Computed values

[r2SCAN+rVV10] amorphous Y2Si2O7, reaction Y-O + H2O → Y-OH + H-O of one molecule with one Y-O bond, at one 2.31 Å bond picked as typical, with the attacked Y bonded to 7 O, and the leaving O to 1 Si and 2 Y at angles of 87° and 127° to the bond, with the molecule beside it, before it reacts (remark: a learned potential made the glass; other bonds change too): Y(attacked)–O(leaving) distance = 2.28 Å, Y···O separation of the attacked centre and the guest molecule's O = 3.49 Å, distance of the transferred hydrogen atom from the molecule's oxygen atom = 1.04 Å, distance between the leaving O and the transferred H = 2.75 Å